TiFe₆Ga intermetallic (Cmmm, No. 65) was studied in r2SCAN, where its Ti 3d PDOS per atom integrated over occupied states equals 3.0, its band center ε_3d − EF of occupied Ti states equals -2.20 eV, its Fe 3d PDOS per atom integrated over occupied states equals 6.8, its band center ε_3d − EF of occupied Fe states equals -2.46 eV, its Ga 4s PDOS per atom integrated over occupied states equals 1.3 and its band center ε_4s − EF of occupied Ga states equals -7.63 eV.

Ta3WMo4 (P4/mmm) was studied in r2SCAN, where its Ta 5d PDOS per atom integrated over occupied states equals 3.9, its band center ε_5d − EF of occupied Ta states equals -2.18 eV, its W 5d PDOS per atom integrated over occupied states equals 4.8, its band center ε_5d − EF of occupied W states equals -2.68 eV, its Mo 4d PDOS per atom integrated over occupied states equals 5.3 and its band center ε_4d − EF of occupied Mo states equals -2.23 eV.

Within r2SCAN, La4CoSb (P21/m) is found to have a La 5d PDOS per atom integrated over occupied states of 2.2, a band center ε_5d − EF of occupied La states of -1.63 eV, a La 4f PDOS per atom integrated over occupied states of 0.2, a band center ε_4f − EF of occupied La states of -1.45 eV, a Co 3d PDOS per atom integrated over occupied states of 7.9 and a band center ε_3d − EF of occupied Co states of -1.80 eV.

strontium magnesium cobalt oxide (SrMg₁₄CoO₁₆) (Pmmm, No. 47) was studied in r2SCAN+U, where its Co 3d PDOS per atom integrated over occupied states equals 7.2, its normalized first moment of the occupied Co 3d projected density of states about the VBM equals -2.49 eV, its O 2p PDOS per atom integrated over occupied states equals 5.5 and its normalized first moment of the occupied O 2p projected density of states about the VBM equals -3.05 eV.

Within r2SCAN, copper sulfide (Cu₂S) (Imm2, No. 44) is found to have a Cu 3d PDOS per atom integrated over occupied states of 9.8, a band center ε_3d − EF of occupied Cu states of -3.31 eV, a S 3p PDOS per atom integrated over occupied states of 5.0 and a band center ε_3p − EF of occupied S states of -5.74 eV.

Within r2SCAN+rVV10, cesium cadmium indium telluride (CsCdInTe₃) (C2/c, No. 15) is found to have an In 5p PDOS per atom integrated over occupied states of 1.8, a Te 5s PDOS per atom integrated over occupied states of 1.8, a normalized first moment of the occupied Te 5s projected density of states about the VBM of -10.30 eV, a Te 5p PDOS per atom integrated over occupied states of 4.8 and a normalized first moment of the occupied Te 5p projected density of states about the VBM of -1.53 eV.

La₂PdPtAl₂ intermetallic (Pmc2₁, No. 26) was studied in r2SCAN, where its Pt 5d PDOS per atom integrated over occupied states equals 8.9, its band center ε_5d − EF of occupied Pt states equals -3.85 eV, its Al 3p PDOS per atom integrated over occupied states equals 2.0 and its band center ε_3p − EF of occupied Al states equals -2.63 eV.

Within r2SCAN, TaNbIr₂Sn₂ intermetallic (Pm, No. 6) is found to have a Ta 5d PDOS per atom integrated over occupied states of 3.8, a normalized first moment of the occupied Ta 5d projected density of states about the VBM of -2.14 eV, a Nb 4d PDOS per atom integrated over occupied states of 4.1, a normalized first moment of the occupied Nb 4d projected density of states about the VBM of -2.04 eV, an Ir 5d PDOS per atom integrated over occupied states of 8.0 and a normalized first moment of the occupied Ir 5d projected density of states about the VBM of -3.00 eV.

strontium palladium gallium arsenide (SrPd₂GaAs) (P4/nmm, No. 129) was studied in r2SCAN, where its As 4s PDOS per atom integrated over occupied states equals 1.7, its band center ε_4s − EF of occupied As states equals -11.44 eV, its As 4p PDOS per atom integrated over occupied states equals 3.9 and its band center ε_4p − EF of occupied As states equals -3.51 eV.

Ag2GaAl (R3m) was studied in r2SCAN, where its Ag 4d PDOS per atom integrated over occupied states equals 9.8, its band center ε_4d − EF of occupied Ag states equals -5.59 eV, its Ga 4s PDOS per atom integrated over occupied states equals 1.3, its band center ε_4s − EF of occupied Ga states equals -5.98 eV, its Ga 4p PDOS per atom integrated over occupied states equals 2.2 and its band center ε_4p − EF of occupied Ga states equals -3.91 eV.

Within r2SCAN+rVV10, La₄GeSbS₂ (P2/m, No. 10) is found to have a La 5d PDOS per atom integrated over occupied states of 2.0, a La 4f PDOS per atom integrated over occupied states of 0.2, a band center ε_4f − EF of occupied La states of -1.98 eV, a Ge 4s PDOS per atom integrated over occupied states of 1.4, a band center ε_4s − EF of occupied Ge states of -7.51 eV and a Ge 4p PDOS per atom integrated over occupied states of 3.0.

Fe₅B₂P (I4/mcm, No. 140) was studied in r2SCAN, where its Fe 3d PDOS per atom integrated over occupied states equals 6.8, its band center ε_3d − EF of occupied Fe states equals -3.11 eV, its B 2p PDOS per atom integrated over occupied states equals 2.8, its band center ε_2p − EF of occupied B states equals -5.18 eV, its P 3p PDOS per atom integrated over occupied states equals 3.8 and its band center ε_3p − EF of occupied P states equals -6.00 eV.